First-principles data

| compound | symmetry | system | method | remark | result |
|---|---|---|---|---|---|
| WP2 | Cmc21 | (010) surface, 22.4 Å film | DFT (PBE) | - | DOS within ~0.2 eV of E_F 0.288 states/eV per atom |
| silver gallium oxide | P3m1, No. 156 | - | revPBE | doubtful | DOS within ~0.2 eV of E_F 0.192 states/eV per atom |
| LaRh₂B₂C | I4/mmm, No. 139 | (1 0 0)-oriented surface, 7.7 Å film | DFT (r2SCAN) | - | DOS within ~0.2 eV of E_F 0.306 states/eV per atom |
| IrPd₃ | P2₁/m, No. 11 | - | DFT (PBEsol) | - | DOS within ~0.2 eV of E_F 1.562 states/eV per atom |
| ordered NiGe₀.₅Si₀.₅ | Pmm2, No. 25 | (1 1 0)-oriented surface, 6.9 Å film | DFT (r2SCAN) | - | DOS within ~0.2 eV of E_F 0.348 states/eV per atom |
| CoCu | R3̄m, No. 166 | (112̄0)-oriented surface, 4.9 Å film | AM05 | - | DOS within ~0.2 eV of E_F 1.030 states/eV per atom; spin polarisation in the vicinity of the Fermi level -62.93 %; largest single-site spin moment (m_max) 1.836 μ_B |
| PtTe | R3̄m, No. 166 | 2D sheet, 3 layers | DFT (r2SCAN) | - | DOS within ~0.2 eV of E_F 0.453 states/eV per atom |
| W₆Mo | C2/m, No. 12 | (1 1 0)-oriented surface, 13.0 Å film | DFT (PBEsol) | - | DOS within ~0.2 eV of E_F 0.671 states/eV per atom |
| Nb2C | Pnma | (100) surface, 21.7 Å film | DFT (PBEsol) | - | DOS within ~0.2 eV of E_F 0.501 states/eV per atom |
| TiPtSi₂ | Pmn2₁, No. 31 | (1 0 0)-oriented surface, 8.1 Å film | DFT (PBEsol) | - | DOS within ~0.2 eV of E_F 0.506 states/eV per atom |
| Ag₂CuSn | P2₁/m, No. 11 | (0 1 0)-oriented surface, 4.5 Å film | DFT (PBEsol) | - | DOS within ~0.2 eV of E_F 0.517 states/eV per atom |
| LaAu | Pm3̄m, No. 221 | (1 1 0)-oriented surface, 15.8 Å film | DFT (PBEsol) | - | DOS within ~0.2 eV of E_F 0.958 states/eV per atom |